Computed values

We ran DD-PBE0 on HSE06 geometries on Ni on C's site in C in Fd-3m (charge -2, spin 1, about C3v symmetry, nucleus: Ni with 4 C at 1.77 to 1.78 Å, part of the defect and with the most spin) (remark: transition-metal guests' couplings missed their lab check; the orbital term is left out, and may be large) and found that its axial ⁶¹Ni hyperfine coupling b (A∥ = a + 2b) is 25.6 MHz.
We ran r²SCAN on HSE06 geometries on a substitutional F impurity at the O site paired with a substitutional S impurity at the O site (FO–SO) in α-quartz silicon dioxide in P3₂21 (charge state 0, total spin 1/2, approximate point group C1) (remark: this charge is never the stable one) and found that its net spin on all the F atoms is 0.00 electrons, its net spin on all the O atoms is 0.26 electrons, its net spin on all the S atoms is 0.13 electrons and its net spin on all the Si atoms is 0.60 electrons.
When the band of the Si-H stretch of SiH bonded to three Si (the lower in wavenumber of 2 such; one mode per cell) at the reacting site after the step GaCl3(g) → GaCl2* + Cl* (at two bonded surface atoms (bare Si and bare Si)) on otherwise H-covered Si(110) (1.3 nm² cell) is calculated with r²SCAN+rVV10 (remark: not checked against measurements; the product may have lower forms), the infrared intensity (per cell, field normal to the surface) is 6.4 km/mol.
When the band of the bend of OH bonded to Ga and In (mixed with the bend of OH bonded to two Zn; the 4th highest in wavenumber of 4 such; 2 modes per cell) at the reacting site before the step O-SiH2(NEt2)* + H2O → O-SiH2(OH)* + HNEt2 (earlier: SiH2(NEt2)2 binds at O-H and loses NEt2 as HNEt2) on OH-terminated amorphous InGaZnO₄ (6.9 OH nm⁻²) (1.2 nm² supercell) is calculated with rev-vdW-DF2 (remark: such values missed their lab check in r2SCAN+rVV10; one small patch, and a learned potential made the glass), the harmonic wavenumber (intensity-weighted mean) is 759 cm-1.